Calculated properties

Crystal  Space group  Case  Functional  Remark  Result
reaction B(CF3)Cl2(g) + e⁻ → B(CF3)Cl⁺(g) + Cl(g) + 2e⁻  -  -  r²SCAN-D4//ωB97X-D3(BJ)  not checked against measurements  thermochemical reaction threshold ΔE(0 K) 13.41 eV
a-Ga-Zn-O (Ga:Zn = 5:1) containing an H_i defect  -  average of 9 sites, each surrounded by 1 Ga + 1 Zn  hybrid DFT (HSE06)  a learned potential made the glass; probably too shallow; leaves out levels buried in the valence band  ε_occ(H) − E_CBM, q = -1 -2.81 eV
bare (-111) surface of the monoclinic polymorph of ZrO2  -  ordered monolayer of the phosphonic acid C2H7O3P (R-PO(OH)2 → RPO3H* + H*, R = ethyl, H* on a surface anion), 1-molecule cell, 2.25 molecules/nm²  r²SCAN+rVV10 on rev-vdW-DF2 geometries  this kind of calculation missed its lab check; such changes were mostly too negative; protons moved, so the layer isn't quite the equation's product  work function change upon coating (vacuum level shift, no band bending) -1.13 eV
gaseous Si(CF3)Cl⁻  -  doublet, anion of: chloro(trifluoromethyl)silicon  ωB97X-D3(BJ)  -  q_Hirshfeld(Si) -0.28 e; sum of Hirshfeld atomic charges over the CF3 group -0.40 e; q_Hirshfeld(Cl) -0.32 e; net Hirshfeld spin population at the Si site 0.81; trifluoromethyl ligand spin population (Hirshfeld analysis) 0.11; net Hirshfeld spin population at the Cl site 0.08
reaction Ti(N(CH3)2)3Cp(g) + 2 SiH2I2(g) → TiSi2(s) + CpH(g) + 3 CH3NCH2(g) + H2(g) + 4 HI(g)  -  -  r²SCAN+rVV10//rev-vdW-DF2  this method missed its lab check, putting depositions too far uphill  E_elec(products) − E_elec(reactants) 7.34 eV; ΔG_rxn (200 °C, each gas at 1 bar) 2.70 eV; ΔG_rxn (300 °C, each gas at 1 bar) 1.87 eV; ΔG_rxn (400 °C, each gas at 1 bar) 1.04 eV
In-Ga-Zn oxide (amorphous, 2:3:1 metal atomic ratio)  -  Ga atom (bonded to 5 O; 3.93 Å from the defect) at an O vacancy holding one H (charge +1; as H on metal; the missing O was bonded to 2 In and 1 Ga; nearest metals Ga at 1.7 Å, In at 2.1 Å, In at 3.3 Å, In at 3.5 Å and Ga at 3.6 Å)  DFT (r2SCAN)  not checked against measurements; a learned potential made the glass; without the cell's charged background, about 0.2 eV higher per unit of positive charge; with the core hole its sign may differ  initial-state Ga 1s binding energy relative to the average for gallium in the defect-free film 0.18 eV; defect-induced initial-state shift in the Ga 1s binding energy of the same atom -0.02 eV
cristobalite-like germanium(IV) selenide  I-42d, #122  lanthanum on the germanium site (LaGe)  DD-RSH-CAM  -  d_min(La–Se), q = +1 2.84 Å; displacement of La from the lattice site in charge state +1 2.19 Å; d_min(La–Se), q = 0 2.82 Å; displacement of La from the lattice site in charge state 0 1.69 Å; d_min(La–Se), q = -1 2.83 Å; displacement of La from the lattice site in charge state -1 1.14 Å
N(CH3)2 ligand loss, Al(N(CH3)2)(C2H5)2* → Al(C2H5)2* + N(CH3)2*, on the Al/Sc-terminated (111) face of Al3Sc  -  -  r²SCAN+rVV10//rev-vdW-DF2  this method puts whole depositions too far uphill  ΔEr (each adsorbed species calculated separately) 0.21 eV